AgAsMoS(10-16) surface in P6_3mc, No. 186 by DFT (r2SCAN) (remark: may be polar) => surface energy σ 1.11 J/m^2
Co15Ni2Pd in P-62m, No. 189 by DFT (r2SCAN) => enthalpy of formation 0.03 eV atom⁻¹
Hf2Ni9Ti(01-12) surface in R-3m, No. 166, spin polarisation off by DFT (r2SCAN) => surface energy σ 2.46 J/m^2
O5TiW in P2_1/c, No. 14 by PET-MAD, harmonic, on a structure that the potential relaxed and DFT didn't => lowest Γ-point optical phonon frequency from a machine-learned potential (negative if imaginary) 52 cm⁻¹, MLIP highest zone-center phonon frequency without the non-analytical correction 943 cm⁻¹, lowest phonon frequency at cell-doubling wavevectors from a machine-learning potential (negative if imaginary) 35 cm⁻¹, wavenumber of the largest imaginary mode from a machine-learned force field (written as negative, 0 if absent) 0 cm⁻¹, maximum phonon frequency (machine-learning potential) 978 cm⁻¹, average phonon frequency from a machine-learning interatomic potential 390 cm⁻¹
B4Mn2W in Immm, No. 71 by DFT (r2SCAN) => shear modulus μ 210 GPa, elastic modulus 502 GPa
GeO3Ru in Cmc2_1, No. 36 by DFT (r2SCAN) => enthalpy of formation -1.36 eV atom⁻¹
RhV in Pm-3m, No. 221 by r²SCAN+rVV10 => enthalpy of formation -0.29 eV atom⁻¹
GeNbSbO5 in P21 by r²SCAN+rVV10 => volume per atom 13.8 Å3/atom
FeSbTi in F-43m, No. 216, double counting: fixed, bands: r2scan, kelvin: 600 by r²SCAN+DMFT at 600 K with a fixed double counting => DMFT magnetic-ion character of the band-edge states (lesser of the two edge values, 0 if there is no gap or a broad band defines it) 0.00 %
O6SnTi2 in P-42_1m, No. 113 by r²SCAN+rVV10 => magnetic moment 0.00 μ_B/atom
BeMgMo2N4 in P3m1, No. 156 by DFT (r2SCAN) => enthalpy of formation -0.84 eV atom⁻¹
Al12Nb in Im-3, No. 204 by isotropic Eliashberg theory in r²SCAN => isotropic Eliashberg Tc (r2SCAN) 8.2 K
BeZnSb2 in P42/mmc by r²SCAN+rVV10 => volume per atom 26.8 Å3/atom
Br2Cs3FFeI3 in Pc, No. 7 by r²SCAN+U => shear modulus μ 4 GPa, elastic modulus 11 GPa
LuN2V in R-3m, No. 166 by DFT (r2SCAN) => volumetric mass density 9.64 g/cm3, energy relative to the most stable decomposition products 143 meV/atom, cohesion energy 6.21 eV atom⁻¹, density of states at the Fermi level 0.34 per eV per atom
C2CrY2 in Pnma, No. 62 by DFT (r2SCAN) (remark: the magnetic order is undecided) => largest atomic magnetic moment 0.80 μB, saturation magnetic polarisation Js 0.00 T, abs((N_↑ − N_↓)/(N_↑ + N_↓)) at EF 0.00 %, energetic preference for ferromagnetism over the lowest-lying alternative ordering -2 meV per magnetic atom
K2AuBi in Cmcm by r²SCAN+rVV10 => shear modulus μ 8 GPa, elastic modulus 21 GPa
CaFeO4Ru in Pnma, No. 62 by r²SCAN+U => largest atomic magnetic moment 3.63 μB, saturation magnetic polarisation Js 0.00 T, energetic preference for ferromagnetism over the lowest-lying alternative ordering -21.4 meV per magnetic atom
Ge2HfN4 in C2/m, No. 12 by DFT (r2SCAN) => volumetric mass density 7.56 g/cm3, energy relative to the most stable decomposition products 65 meV/atom, cohesion energy 5.42 eV atom⁻¹
Ba4Zn5Ge29 in F-43m by DFT (r2SCAN) => magnetic moment 0.04 μ_B/atom
Cu2Hg2Se5Si in P-4, No. 81 by r²SCAN+rVV10 => volumetric mass density 6.76 g/cm3, energy relative to the most stable decomposition products 10 meV/atom, cohesion energy 3.12 eV atom⁻¹, density of states at the Fermi level 0.01 per eV per atom
InNiPd2(110) surface in Fm-3m, No. 225, spin polarisation off by DFT (PBEsol) => E_vac − EF 4.76 eV
Sn2Sb2O5 in P21/c by DFT (r2SCAN) => magnetic moment 0.00 μ_B/atom
CuNi9O10 in P-1 by r²SCAN+U => enthalpy of formation -1.17 eV atom⁻¹
Ga2TiO5 in Cmcm, (011) surface by DFT (r2SCAN) => surface energy σ 0.85 J/m^2
F6OSiTi in P2_1/c, No. 14 by r²SCAN+rVV10 => volume per atom 12.6 Å3/atom
Rh4SbTe3 in Cmcm, No. 63 by DFT (r2SCAN) => volume per atom 19.8 Å3/atom
Gd2MoO5 in C2/m, No. 12 by DFT (r2SCAN) (remark: the magnetic order is undecided) => magnetic moment 0.81 μ_B/atom
BiO2Sc in R-3m, No. 166 by the learned potential PET-MAD, at its own relaxed structure and not DFT's => mean atomic volume of the MLFF-optimized structure 15.79 Å3/atom, ML-potential energy of formation for structures optimised with the same potential -2.581 eV atom⁻¹, ML-potential decomposition energy (negative if stable, all structures relaxed with the same potential) 109 meV/atom
CrFe2GaO6 in Cm, No. 8 by DFT (r2SCAN) => theoretical E_gap 0.87 eV
O24Ru8Sr7 in P4/mmm, No. 123 by DFT (r2SCAN) => bulk modulus B0 185 GPa
Gd5Ru2O12 in C2/m by DFT (r2SCAN) => enthalpy of formation -2.93 eV atom⁻¹